Relaxed structures from a DFT study of these cases:
- C on Si's site with added H near the interface of SiO2 on Si(001) (model 3)
- C on Si's site near the interface of SiO2 on Si(001) (model 3)

They can include metastable forms and reference structures, such as a clean host or a free molecule. Learned potentials proposed many of the starting structures, and made any amorphous part.

A periodic cell (CH7O69Si132, net moment 1 μB), relaxed in r2SCAN:
209
Lattice="10.8886 0 0 0 10.8886 0 0.5359 0.1607 30.0152" pbc="T T T"
O 2.859 8.199 0.131
O 8.37 2.714 0.226
Si 4.453 4.114 0.62
Si 1.701 7.11 0.582
Si 3.973 9.32 0.621
Si 1.344 1.282 0.693
Si 9.196 9.103 0.743
Si 7.302 1.57 0.752
Si 9.482 3.783 0.817
Si 7.51 7.381 0.761
Si 2.872 5.422 1.823
Si 5.634 8.22 1.925
Si 2.886 0.044 1.964
Si 5.743 2.785 2.04
Si 8.385 5.525 1.964
Si 0.154 8.22 1.961
Si 0.107 2.626 2.148
Si 8.361 10.858 2.08
Si 4.282 6.77 3.242
Si 4.3 1.399 3.308
Si 1.556 4.096 3.296
Si 1.522 9.577 3.344
Si 7.055 4.166 3.396
Si 9.784 6.798 3.363
Si 6.907 9.575 3.389
Si 9.702 1.275 3.499
Si 2.928 8.167 4.627
Si 5.611 0.059 4.744
Si 2.942 2.765 4.666
Si 0.242 5.446 4.716
Si 5.628 5.484 4.702
Si 8.354 8.182 4.669
Si 8.379 2.744 4.754
Si 0.221 10.869 4.808
Si 4.261 9.539 6.044
Si 1.603 1.407 6.061
Si 7.004 1.391 6.101
Si 4.294 4.113 6.069
Si 9.779 4.087 6.085
Si 1.596 6.826 6.053
Si 7.005 6.837 6.055
Si 9.709 9.505 6.092
Si 5.666 2.765 7.436
Si 2.948 5.484 7.439
Si 8.386 5.46 7.391
Si 0.212 8.164 7.423
Si 5.65 8.208 7.413
Si 2.938 10.925 7.412
Si 8.376 10.895 7.449
Si 0.268 2.749 7.451
Si 4.314 1.394 8.771
Si 9.782 1.372 8.773
Si 1.626 4.111 8.831
Si 7.056 4.112 8.784
Si 9.74 6.794 8.769
Si 4.298 6.867 8.8
Si 7.009 9.527 8.817
Si 1.563 9.572 8.753
Si 8.458 2.751 10.126
Si 0.223 5.474 10.141
Si 5.688 5.49 10.111
Si 2.927 8.271 10.141
Si 5.66 10.94 10.138
Si 3.029 2.758 10.186
Si 8.372 8.114 10.153
Si 0.229 10.899 10.152
Si 7.083 1.385 11.449
Si 1.644 1.37 11.482
Si 4.437 4.137 11.545
Si 9.815 4.094 11.536
Si 1.548 6.894 11.458
Si 9.732 9.496 11.462
Si 4.291 9.633 11.531
Si 7.032 6.738 11.568
Si 2.983 5.578 12.735
Si 0.352 2.732 12.848
Si 5.658 8.219 12.8
Si 8.371 10.841 12.791
Si 5.987 2.865 12.889
Si 11.017 8.154 12.883
Si 2.974 0.131 12.967
Si 8.315 5.238 12.95
C 7.323 3.861 13.929
Si 9.771 1.327 14.047
Si 1.734 4.216 14.133
Si 4.477 1.615 14.249
Si 4.229 6.978 14.152
Si 1.496 9.555 14.236
Si 6.951 9.551 14.204
Si 9.608 6.775 14.286
H 6.684 4.479 14.613
Si 8.344 2.757 15.174
Si 3.678 3.573 15.381
Si 11.121 5.428 15.48
Si 2.822 8.178 15.589
Si 5.591 10.932 15.574
Si 11.019 10.92 15.551
Si 5.26 5.591 15.662
Si 8.179 8.155 15.666
O 1.138 1.127 16.317
Si 9.977 3.741 16.599
Si 7.206 1.293 16.703
Si 1.651 6.576 16.925
Si 4.013 9.724 16.868
Si 9.328 9.855 16.914
Si 6.64 7.032 17.192
O 8.31 0.212 17.286
Si 0.682 2.217 17.448
H 3.088 10.699 17.511
Si 3.182 3.947 17.573
O 2.627 5.487 17.681
H 9.376 4.269 17.837
O 6.559 2.151 17.935
O 2.003 2.939 18.105
O 0.814 7.363 18.076
O 9.748 9.118 18.326
O 4.59 3.911 18.394
Si 5.284 8.565 18.406
O 10.84 1.318 18.585
O 9.323 6.491 18.833
Si 6.053 3.368 18.866
O 7.227 4.491 18.905
Si 10.379 7.73 18.912
Si 7.759 6.033 19.083
O 5.961 9.749 19.351
O 4.593 7.529 19.494
Si 10.716 1.185 20.182
O 5.8 2.854 20.362
O 10.847 8.04 20.43
O 9.141 1.111 20.585
O 7.625 6.322 20.696
O 0.522 10.681 20.662
O 0.549 2.47 20.813
Si 5.559 10.287 20.838
O 4.527 0.639 20.879
O 3.185 2.86 21.039
Si 4.43 7.569 21.113
Si 4.636 2.207 21.276
O 1.494 4.835 21.446
O 2.907 7.152 21.449
Si 10.801 9.355 21.373
Si 1.711 3.22 21.631
O 4.82 9.065 21.609
O 6.905 10.797 21.553
Si 8.476 0.166 21.728
O 9.237 9.629 21.712
O 5.393 6.54 21.896
Si 6.912 6.047 22.132
Si 2.228 5.976 22.327
O 6.931 4.477 22.564
O 0.742 9.091 22.728
O 5.154 2.46 22.792
O 8.73 0.894 23.137
O 3.401 5.191 23.115
O 1.529 2.718 23.152
O 1.253 6.619 23.437
O 7.571 6.894 23.352
Si 6.168 3.455 23.579
H 2.01 3.152 23.865
Si 0.578 8.007 23.915
O 9.911 7.723 24.143
O 7.183 2.55 24.45
Si 8.058 1.193 24.562
O 5.328 4.358 24.629
Si 3.898 5.095 24.638
Si 8.5 7.178 24.652
O 7.134 10.801 24.97
O 2.755 4.168 25.326
O 4.028 6.56 25.294
O 1.233 8.557 25.271
O 8.721 5.793 25.483
O 9.28 1.436 25.593
O 7.891 8.323 25.633
O 5.386 8.834 25.747
H 2.775 10.513 25.72
Si 6.848 9.528 25.937
O 0.755 2.681 26.2
Si 4.493 7.643 26.408
Si 2.078 9.397 26.367
Si 2.046 3.549 26.637
Si 10.146 2.243 26.685
O 9.353 3.626 27.007
Si 8.977 5.207 26.973
O 3.171 8.361 27.012
O 3.14 2.603 27.358
O 5.318 4.141 27.402
O 6.947 10.131 27.446
O 5.351 6.82 27.522
O 1.079 9.994 27.494
O 1.663 4.792 27.587
O 5.419 1.437 27.716
O 10.207 6.043 27.659
O 7.607 5.414 27.798
O 10.349 1.212 27.926
Si 4.607 2.805 28.006
Si 6.024 5.451 28.077
Si 6.186 0.223 28.487
Si 0.599 5.549 28.535
Si 11.048 10.776 28.568
O 9.96 9.737 29.18
O 1.395 6.748 29.274
H 7.767 7.299 29.343
O 5.115 10.209 29.299
O 7.254 0.924 29.471
O 4.481 3.095 29.597
O 10.933 4.468 29.59
H 2.405 2.383 29.717
O 5.795 5.361 29.686
O 1.026 0.324 29.859

A periodic cell (CH7O69Si132, net moment 1 μB), relaxed in r2SCAN:
209
Lattice="10.8886 0 0 0 10.8886 0 0.5359 0.1607 30.0152" pbc="T T T"
O 2.814 8.153 0.132
O 8.328 2.666 0.23
Si 4.401 4.09 0.644
Si 1.659 7.069 0.598
Si 3.931 9.278 0.604
Si 1.283 1.239 0.718
Si 7.453 7.325 0.74
Si 9.131 9.059 0.712
Si 7.245 1.54 0.766
Si 9.448 3.727 0.819
Si 2.807 5.374 1.839
Si 8.325 5.466 1.945
Si 0.081 8.166 1.947
Si 5.574 8.154 1.91
Si 2.828 10.868 1.959
Si 5.675 2.734 2.051
Si 8.287 10.795 2.068
Si 0.044 2.568 2.172
Si 4.216 6.709 3.241
Si 4.23 1.329 3.307
Si 1.488 4.034 3.305
Si 1.453 9.507 3.331
Si 6.994 4.106 3.392
Si 9.714 6.733 3.351
Si 6.836 9.504 3.379
Si 9.628 1.198 3.494
Si 2.844 8.084 4.618
Si 2.85 2.673 4.662
Si 8.292 2.655 4.744
Si 0.153 5.367 4.714
Si 5.542 5.398 4.695
Si 8.265 8.095 4.659
Si 5.525 10.858 4.738
Si 0.134 10.776 4.795
Si 1.512 6.736 6.044
Si 6.905 6.749 6.043
Si 4.168 9.446 6.037
Si 1.501 1.306 6.053
Si 6.915 1.298 6.092
Si 4.202 4.01 6.052
Si 9.684 3.993 6.074
Si 9.619 9.41 6.078
Si 0.148 2.63 7.441
Si 5.547 2.644 7.424
Si 8.258 5.343 7.366
Si 2.85 5.368 7.421
Si 5.541 8.103 7.41
Si 10.995 8.053 7.404
Si 2.823 10.809 7.401
Si 8.272 10.784 7.438
Si 9.61 6.678 8.722
Si 1.452 9.447 8.745
Si 4.201 1.256 8.761
Si 9.655 1.255 8.777
Si 1.516 3.987 8.795
Si 6.922 3.994 8.766
Si 4.199 6.735 8.79
Si 6.902 9.42 8.811
Si 8.266 2.601 10.114
Si 10.944 5.316 10.064
Si 5.585 5.368 10.127
Si 8.259 7.986 10.128
Si 2.795 8.101 10.117
Si 5.524 10.79 10.147
Si 10.997 10.769 10.143
Si 2.915 2.631 10.152
Si 1.539 1.241 11.445
Si 1.356 6.719 11.377
Si 9.597 9.362 11.45
Si 6.887 1.263 11.494
Si 4.303 4.005 11.529
Si 9.632 3.955 11.464
Si 4.178 9.416 11.517
Si 6.96 6.61 11.582
Si 2.749 5.382 12.643
Si 11.019 2.57 12.734
Si 5.545 8.011 12.847
Si 10.868 7.964 12.837
Si 8.18 10.662 12.771
Si 2.868 10.83 12.886
Si 5.799 2.769 12.97
Si 8.244 5.112 12.983
Si 9.607 1.156 13.955
C 7.226 3.759 13.97
Si 1.436 4.038 14.023
Si 4.032 6.698 14.069
Si 1.388 9.371 14.085
Si 4.265 1.39 14.249
Si 6.812 9.392 14.271
Si 9.562 6.628 14.382
H 6.641 4.379 14.687
Si 8.321 2.651 15.151
Si 4.581 4.795 15.277
Si 3.024 3.039 15.417
Si 10.853 10.671 15.37
Si 2.81 8.151 15.459
Si 0.3 5.366 15.599
Si 5.55 10.894 15.632
Si 8.065 8 15.739
O 1.029 0.782 16.13
Si 10.024 3.591 16.545
Si 7.238 1.262 16.752
Si 3.992 9.623 16.847
O 2.34 2.776 16.929
Si 9.267 9.716 16.858
Si 1.899 6.63 16.952
Si 0.852 2.07 17.101
O 8.319 0.121 17.285
Si 4.83 5.576 17.382
H 3.008 10.54 17.486
Si 6.73 7.119 17.578
O 3.248 6.005 17.689
H 9.473 3.942 17.869
O 6.792 2.227 18.003
O 1.027 7.333 18.13
O 9.899 9.081 18.239
O 5.202 4.363 18.405
O 0.466 1.445 18.547
Si 5.33 8.701 18.506
Si 10.599 7.782 18.933
Si 6.449 3.492 18.957
O 9.584 6.511 18.969
O 7.732 4.478 19.146
Si 8.041 6.083 19.295
O 5.848 10.033 19.317
O 4.665 7.717 19.653
Si 10.995 1.372 20.117
O 5.968 2.941 20.382
O 11.072 8.239 20.41
O 9.395 1.307 20.471
O 0.726 2.717 20.727
O 0.739 10.877 20.711
O 7.86 6.421 20.884
Si 5.651 10.509 20.854
O 4.576 0.812 21.003
O 3.343 3.114 20.954
O 7.076 0.176 21.344
Si 4.743 2.397 21.28
Si 4.6 7.767 21.27
O 1.657 5.078 21.423
Si 10.959 9.544 21.36
Si 8.642 0.387 21.592
Si 1.875 3.459 21.569
O 9.377 9.833 21.593
O 3.077 7.413 21.669
O 5.094 9.249 21.719
O 5.547 6.672 21.977
Si 7.052 6.166 22.264
Si 2.353 6.165 22.399
O 7.051 4.598 22.691
O 5.195 2.661 22.811
O 0.784 9.238 22.77
O 8.786 1.057 23.051
O 1.679 2.893 23.065
O 3.484 5.309 23.18
O 1.311 6.751 23.476
O 7.665 7.036 23.48
Si 6.237 3.567 23.652
H 2.144 3.286 23.811
Si 0.66 8.149 23.957
O 10.011 7.848 24.271
Si 8.101 1.225 24.5
O 7.203 2.575 24.483
O 5.397 4.457 24.715
Si 3.943 5.151 24.709
Si 8.608 7.274 24.77
O 7.208 10.795 24.881
O 2.801 4.177 25.335
O 1.383 8.707 25.272
O 4.008 6.6 25.398
O 8.791 5.852 25.541
O 9.309 1.424 25.553
O 5.458 8.828 25.727
O 7.988 8.395 25.765
Si 6.894 9.579 25.923
H 2.85 10.673 25.889
O 0.749 2.676 26.137
Si 2.161 9.503 26.442
Si 4.542 7.696 26.462
Si 2.018 3.558 26.607
Si 10.154 2.235 26.655
O 9.364 3.618 26.991
Si 8.96 5.192 27.01
O 3.259 8.469 27.078
O 3.065 2.608 27.383
O 5.215 4.169 27.434
O 6.92 10.23 27.407
O 1.579 4.799 27.532
O 5.382 6.857 27.579
O 1.095 9.995 27.555
O 5.338 1.452 27.736
O 7.556 5.334 27.787
O 10.132 6.029 27.78
O 10.35 1.207 27.901
Si 4.528 2.817 28.03
Si 5.986 5.444 28.108
Si 6.121 0.239 28.485
Si 0.563 5.504 28.566
Si 11.003 10.766 28.581
O 9.897 9.718 29.153
O 1.38 6.694 29.286
H 7.706 7.246 29.322
O 5.082 10.17 29.281
O 7.181 0.926 29.479
O 4.404 3.088 29.621
O 10.948 4.387 29.613
H 2.346 2.32 29.726
O 5.765 5.332 29.718
O 0.915 0.3 29.917

A periodic cell (CH7O69Si132, charge -1), relaxed in r2SCAN:
209
Lattice="10.8886 0 0 0 10.8886 0 0.5359 0.1607 30.0152" pbc="T T T"
O 8.308 2.685 0.247
O 2.802 8.176 0.152
Si 4.384 4.095 0.637
Si 1.649 7.084 0.616
Si 3.922 9.298 0.634
Si 1.274 1.268 0.731
Si 9.126 9.084 0.747
Si 7.235 1.545 0.779
Si 9.419 3.756 0.841
Si 7.438 7.359 0.778
Si 2.805 5.392 1.858
Si 2.815 0.011 1.982
Si 8.303 5.495 1.982
Si 0.074 8.185 1.973
Si 5.561 8.189 1.955
Si 5.651 2.744 2.052
Si 8.281 10.824 2.104
Si 10.914 2.597 2.188
Si 4.21 1.363 3.342
Si 1.473 4.066 3.334
Si 4.204 6.74 3.278
Si 6.952 4.128 3.405
Si 9.697 6.769 3.387
Si 1.436 9.542 3.358
Si 6.826 9.544 3.423
Si 9.609 1.244 3.532
Si 2.836 2.714 4.709
Si 5.529 5.429 4.736
Si 2.827 8.125 4.652
Si 8.26 8.14 4.707
Si 8.257 2.705 4.774
Si 0.141 5.41 4.751
Si 0.12 10.818 4.829
Si 5.513 10.905 4.781
Si 1.477 1.351 6.101
Si 6.891 1.356 6.145
Si 4.175 4.068 6.11
Si 9.642 4.053 6.1
Si 1.495 6.789 6.091
Si 6.91 6.777 6.081
Si 4.154 9.488 6.074
Si 9.608 9.468 6.135
Si 5.532 8.123 7.425
Si 2.817 10.86 7.447
Si 5.541 2.724 7.484
Si 10.974 2.686 7.457
Si 2.812 5.424 7.49
Si 8.278 5.418 7.452
Si 10.993 8.117 7.466
Si 8.255 10.847 7.494
Si 4.17 1.342 8.798
Si 1.403 4.053 8.824
Si 6.928 4.074 8.842
Si 4.204 6.782 8.844
Si 9.643 6.761 8.839
Si 6.882 9.441 8.818
Si 1.453 9.505 8.817
Si 9.617 1.344 8.851
Si 2.804 2.715 10.138
Si 5.529 10.848 10.114
Si 8.259 2.707 10.232
Si 5.577 5.425 10.214
Si 10.947 5.391 10.237
Si 8.258 8.082 10.202
Si 2.822 8.158 10.186
Si 10.992 10.861 10.19
Si 1.492 1.345 11.524
Si 6.811 1.321 11.48
Si 4.201 4.013 11.487
Si 1.497 6.743 11.539
Si 9.605 9.492 11.523
Si 4.172 9.564 11.531
Si 9.567 4.08 11.679
Si 6.952 6.714 11.659
Si 5.489 2.652 12.81
Si 10.96 8.082 12.836
Si 5.594 8.228 12.825
Si 8.216 10.899 12.816
Si 11.063 2.727 12.876
Si 2.967 5.44 12.883
Si 2.834 10.918 12.948
Si 8.244 5.387 13.231
Si 9.515 1.466 14.101
H 6.557 3.891 14.145
Si 1.42 9.447 14.116
Si 1.596 4.082 14.221
Si 4.404 6.829 14.225
Si 4.197 1.412 14.313
Si 6.904 9.56 14.252
Si 9.701 6.834 14.377
C 7.307 4.508 14.716
Si 10.874 10.839 15.342
Si 8.322 3.022 15.517
Si 2.893 8.198 15.474
Si 5.611 0.088 15.644
Si 0.292 5.442 15.604
Si 6.038 5.681 15.639
Si 3.099 2.999 15.728
Si 8.295 8.27 15.661
O 1.088 0.939 16.055
Si 10.158 3.723 16.802
Si 4.347 4.639 16.812
Si 7.285 1.316 16.859
Si 1.894 6.613 16.86
Si 4.048 9.677 16.853
Si 9.429 9.868 16.881
Si 0.857 2.055 17.206
O 2.375 2.649 17.226
O 8.412 0.203 17.346
O 3.177 5.693 17.336
Si 6.958 7.177 17.262
H 3.11 10.576 17.585
O 6.784 2.052 18.237
O 5.045 4.051 18.168
H 9.83 4.102 18.192
O 1.139 7.258 18.168
O 10.036 9.084 18.209
Si 5.403 8.571 18.356
O 0.357 1.248 18.528
Si 6.355 3.464 18.893
O 7.602 4.513 18.913
O 9.612 6.516 18.945
Si 10.677 7.751 18.902
Si 8.036 6.085 19.125
O 6.03 9.846 19.223
O 4.788 7.564 19.52
Si 10.957 1.278 20.11
O 5.895 3.175 20.405
O 11.114 8.185 20.405
O 9.369 1.22 20.493
O 4.703 0.828 20.731
O 0.7 2.651 20.653
O 7.779 6.348 20.732
Si 5.691 10.438 20.693
O 0.739 10.828 20.752
O 3.293 2.995 21.001
Si 4.603 7.711 21.124
Si 4.757 2.374 21.216
O 7.072 10.936 21.348
O 1.635 5.006 21.382
Si 10.973 9.475 21.364
Si 1.818 3.385 21.544
O 3.081 7.309 21.499
O 4.966 9.243 21.532
Si 8.632 0.28 21.6
O 9.386 9.736 21.601
O 5.557 6.716 21.965
Si 7.048 6.135 22.164
Si 2.368 6.108 22.311
O 7.003 4.581 22.65
O 5.232 2.534 22.762
O 0.794 9.19 22.781
O 1.546 2.866 23.049
O 8.777 0.961 23.055
O 3.5 5.269 23.114
O 1.37 6.719 23.42
O 7.749 6.982 23.361
Si 6.222 3.511 23.596
H 1.999 3.273 23.795
Si 0.69 8.084 23.949
O 10.054 7.75 24.287
O 7.23 2.567 24.438
Si 8.102 1.203 24.493
O 5.346 4.354 24.67
Si 3.931 5.12 24.653
Si 8.607 7.224 24.708
O 7.187 10.801 24.912
O 2.745 4.214 25.307
O 4.05 6.569 25.342
O 1.401 8.642 25.271
O 9.32 1.417 25.535
O 8.731 5.816 25.52
O 7.97 8.371 25.671
O 5.447 8.816 25.722
Si 6.889 9.554 25.917
H 2.849 10.617 25.906
O 0.757 2.68 26.148
Si 4.55 7.655 26.435
Si 2.159 9.444 26.451
Si 10.159 2.224 26.647
Si 2.034 3.559 26.605
O 9.358 3.601 26.981
Si 8.971 5.181 26.992
O 3.259 8.4 27.071
O 3.121 2.602 27.315
O 5.291 4.137 27.418
O 6.925 10.175 27.419
O 5.404 6.822 27.543
O 1.624 4.76 27.594
O 1.087 9.944 27.559
O 5.365 1.427 27.743
O 10.184 6.017 27.696
O 7.601 5.346 27.827
O 10.36 1.183 27.881
Si 4.564 2.804 28.011
Si 6.019 5.428 28.107
Si 6.143 0.21 28.497
Si 0.572 5.506 28.567
Si 11.016 10.753 28.583
O 9.902 9.732 29.182
O 1.373 6.705 29.294
O 5.09 10.165 29.302
H 7.683 7.284 29.359
O 7.208 0.905 29.483
O 4.393 3.102 29.592
O 10.892 4.427 29.616
H 2.333 2.369 29.749
O 5.758 5.333 29.709
O 0.951 0.318 29.892

A periodic cell (CH7O69Si132, charge -1), relaxed in r2SCAN:
209
Lattice="10.8886 0 0 0 10.8886 0 0.5359 0.1607 30.0152" pbc="T T T"
O 2.815 8.187 0.148
O 8.321 2.701 0.242
Si 4.412 4.107 0.634
Si 1.663 7.095 0.61
Si 3.933 9.31 0.63
Si 1.294 1.281 0.717
Si 9.148 9.099 0.745
Si 7.25 1.561 0.779
Si 9.437 3.768 0.835
Si 7.46 7.372 0.771
Si 2.826 5.404 1.849
Si 5.581 8.203 1.944
Si 2.833 0.027 1.977
Si 8.328 5.512 1.976
Si 0.097 8.202 1.974
Si 5.682 2.771 2.065
Si 8.303 10.84 2.099
Si 0.044 2.605 2.177
Si 4.232 1.382 3.335
Si 1.493 4.077 3.321
Si 4.226 6.756 3.269
Si 6.989 4.157 3.417
Si 9.719 6.784 3.383
Si 1.46 9.56 3.358
Si 6.845 9.559 3.412
Si 9.633 1.258 3.527
Si 2.858 8.144 4.648
Si 2.859 2.733 4.7
Si 0.168 5.423 4.74
Si 5.557 5.464 4.738
Si 8.281 8.159 4.698
Si 5.537 0.035 4.77
Si 8.3 2.725 4.778
Si 0.147 10.84 4.828
Si 1.509 1.371 6.101
Si 6.92 1.375 6.128
Si 4.205 4.088 6.094
Si 9.694 4.066 6.113
Si 1.522 6.803 6.076
Si 6.931 6.82 6.096
Si 4.182 9.513 6.072
Si 9.631 9.484 6.122
Si 8.3 5.43 7.433
Si 11.018 8.131 7.447
Si 2.844 10.879 7.449
Si 0.155 2.71 7.487
Si 5.564 2.736 7.465
Si 2.853 5.449 7.471
Si 5.562 8.186 7.456
Si 8.287 10.874 7.476
Si 9.658 1.348 8.836
Si 4.208 1.359 8.799
Si 6.945 4.085 8.818
Si 4.213 6.821 8.832
Si 9.666 6.766 8.804
Si 1.473 9.517 8.802
Si 1.51 4.072 8.855
Si 6.916 9.528 8.854
Si 2.911 2.721 10.204
Si 8.291 2.715 10.193
Si 10.995 5.41 10.194
Si 5.593 5.455 10.171
Si 8.286 8.099 10.159
Si 2.829 8.184 10.187
Si 5.55 10.932 10.189
Si 11.02 10.863 10.183
Si 1.526 1.347 11.514
Si 1.489 6.762 11.524
Si 9.624 9.473 11.491
Si 4.197 9.57 11.541
Si 6.877 1.42 11.578
Si 4.301 4.089 11.577
Si 9.625 4.075 11.59
Si 6.955 6.748 11.587
Si 11.054 2.697 12.844
Si 10.923 8.051 12.841
Si 5.56 8.17 12.832
Si 8.213 10.824 12.79
Si 2.887 0.07 12.945
Si 2.935 5.469 12.877
Si 5.756 2.94 13.083
Si 8.134 5.248 13.053
Si 9.535 1.36 14.041
C 6.993 4.074 14.134
Si 1.453 9.427 14.102
Si 1.562 4.075 14.183
Si 4.425 6.72 14.247
Si 6.864 9.517 14.239
Si 9.57 6.734 14.334
Si 4.25 1.506 14.387
Si 8.143 2.883 15.272
Si 10.867 10.765 15.325
Si 2.896 8.129 15.435
Si 6.142 5.255 15.629
Si 11.103 5.4 15.559
Si 8.2 8.184 15.66
Si 5.562 10.916 15.655
Si 3 3.026 15.77
O 1.035 0.881 16.084
H 7.186 4.469 16.512
Si 9.946 3.662 16.6
Si 7.242 1.263 16.794
Si 4.302 4.612 16.846
Si 1.837 6.582 16.823
Si 9.374 9.795 16.835
Si 3.985 9.62 16.852
Si 0.69 2.05 17.154
O 2.178 2.714 17.215
Si 6.841 7.06 17.221
O 8.389 0.168 17.277
O 3.142 5.702 17.314
H 3.038 10.538 17.546
H 9.518 4.042 17.96
O 6.785 2.085 18.133
O 1.084 7.234 18.125
O 4.967 4.052 18.237
O 9.984 9.049 18.181
Si 5.357 8.516 18.344
O 11.089 1.298 18.505
Si 6.321 3.445 18.878
O 9.566 6.476 18.916
Si 10.624 7.714 18.871
O 7.545 4.505 19.033
Si 7.981 6.083 19.128
O 5.976 9.795 19.224
O 4.734 7.518 19.511
Si 10.878 1.266 20.094
O 5.882 3.036 20.372
O 11.069 8.15 20.372
O 9.299 1.2 20.506
O 0.658 2.607 20.667
O 7.76 6.413 20.737
Si 5.645 10.373 20.703
O 0.677 10.797 20.679
O 4.64 0.75 20.771
O 3.266 2.95 20.988
Si 4.556 7.651 21.113
Si 4.723 2.309 21.209
Si 10.934 9.447 21.32
O 1.595 4.955 21.387
O 7.024 10.878 21.361
Si 1.792 3.334 21.542
O 3.03 7.263 21.485
O 4.935 9.173 21.543
Si 8.583 0.238 21.604
O 9.351 9.702 21.587
O 5.503 6.644 21.948
Si 7.017 6.123 22.148
Si 2.319 6.069 22.306
O 7 4.555 22.6
O 0.782 9.173 22.73
O 5.205 2.519 22.751
O 8.751 0.913 23.059
O 1.543 2.815 23.053
O 3.454 5.243 23.115
O 1.317 6.695 23.405
O 7.675 6.963 23.378
Si 6.213 3.5 23.558
H 2.02 3.219 23.785
Si 0.651 8.078 23.906
O 10.002 7.776 24.223
O 7.22 2.563 24.412
Si 8.088 1.2 24.492
O 5.354 4.362 24.635
Si 3.93 5.112 24.639
Si 8.578 7.227 24.69
O 7.172 10.809 24.935
O 1.352 8.632 25.24
O 2.769 4.197 25.321
O 4.055 6.567 25.32
O 9.313 1.436 25.526
O 8.752 5.827 25.507
O 7.953 8.365 25.673
O 5.432 8.829 25.737
H 2.828 10.595 25.846
Si 6.88 9.554 25.928
O 0.76 2.686 26.155
Si 4.532 7.655 26.42
Si 2.13 9.434 26.406
Si 10.155 2.236 26.639
Si 2.04 3.561 26.612
O 9.36 3.615 26.98
Si 8.975 5.196 26.982
O 3.223 8.388 27.036
O 3.116 2.607 27.347
O 5.289 4.144 27.412
O 6.934 10.171 27.434
O 5.379 6.827 27.539
O 1.075 9.956 27.522
O 1.628 4.777 27.585
O 5.378 1.435 27.733
O 10.183 6.029 27.702
O 7.597 5.369 27.803
O 10.35 1.194 27.875
Si 4.573 2.808 28.013
Si 6.016 5.439 28.093
Si 6.151 0.221 28.496
Si 0.578 5.52 28.561
Si 11.027 10.768 28.563
O 9.924 9.746 29.183
O 1.379 6.717 29.294
O 5.091 10.184 29.3
H 7.71 7.29 29.353
O 7.207 0.922 29.491
O 4.435 3.099 29.601
O 10.91 4.436 29.613
O 5.774 5.345 29.7
H 2.364 2.4 29.761
O 0.988 0.337 29.855
